We ran DFT (r2SCAN) on Cu2PdY3 in P4/mmm and found that its volume is 21.0 Å³ per atom.
When F_i^0 in VSrNaF6 in P312 (27-atom cell) is calculated with PBE0, the calculated gap between filled and empty levels is 1.043 eV, the net spin moment of the cell is 5 μB and the largest spin moment on one atom is 1.629 μB.
We ran DFT (r2SCAN) on Hf substituting for Zr (14-fold site) in Zr3Pt5 in P4/mmm (1 in 12) and found that its substitution energy is -0.09 eV.
When a (100) film of Nb2Se (about 14 Å thick, with Sb for the outermost Nb) is calculated with DFT (r2SCAN), the density of states within about 0.2 eV of the Fermi level is 0.402 states/eV per atom.
We ran r2SCAN+D3(BJ) on S substituting for As in B4P2AsSb in P-4m2 (1 in 8) (remark: doubtful) and found that its substitution energy is 1.10 eV.
When V_Al^0 in AlLiO2 in I41/amd (40-atom cell) is calculated with MS-B86bl, the net spin moment of the cell is 3.001 μB and the largest spin moment on one atom is 0.589 μB.
We ran r2SCAN+SOC on Al_Ga in Ga2Ti6P in P-62m (1 in 6) and found that its density of states within about 0.4 eV of the Fermi level is 0.864 states/eV per atom.
When Au_Sb^0 in Au2Cs4AsSb in Amm2 (32-atom cell, from the pure elements) is calculated with hybrid DFT (HSE06), the formation energy is 2.06 eV.
When the (101) surface of IrCo4 in I4/m (8.9 Å film) is calculated with DFT (PBEsol), the density of states within about 0.2 eV of the Fermi level is 1.512 states/eV per atom, the spin polarisation near the Fermi level is -29.62 % and the largest spin moment on one atom is 1.835 μB.
When a (10-10) slab of SnIrU in P-62m (12.6 Å film) is calculated with DFT (PBEsol), the surface energy is 1.57 J/m².
We ran DFT (PBEsol) on a (010) slab of PdFe3Mn2 in C2/m (7.0 Å film) (remark: doubtful) and found that its work function is 4.47 eV.
When TlKSe2 in I4/mcm is calculated with PET-MAD-S 1.6 (machine-learned potential), the shear modulus (Hill average) is 11.99 GPa, the Young's modulus (Hill average) is 30.17 GPa, the elastic constant C11 is 34.71 GPa, the elastic constant C12 is 9.84 GPa, the elastic constant C13 is 9.77 GPa and the elastic constant C33 is 66.63 GPa.
We ran hybrid DFT (HSE06) on Sb_Ge in TaYGe in P4/nmm (1 in 8) and found that its density of states within about 0.4 eV of the Fermi level is 0.625 states/eV per atom.
We ran DFT-LDA on a (100) film of NiYSiN (about 7 Å thick (on the ordered crystal's own axes)) and found that its work function is 3.52 eV.
We ran WC on the (11-20) surface of MnPbTeO6 in P312 (10.2 Å film) (remark: not the ground state) and found that its calculated band gap is 0.52 eV.
We ran hybrid DFT (HSE06) on V_Zr^0 in Zr2MnIn2S6 in C2/m (33-atom cell, from the pure elements) (remark: not the ground state) and found that its formation energy is 7.85 eV.